First-principles data

Crystal & Space group & Method & Total magnetic moment per atom [μ_B/atom] \\
\hline
Rb2PtP2 & Cmcm & r2SCAN & 0.00 \\
CdGePt & F$\bar{4}$3m & r2SCAN & 0.00 \\
As$_2$H$_3$NbO$_9$ & Cc & r2SCAN & 0.00 \\
Ag$_2$SrTl & Cmcm & r2SCAN & 0.00 \\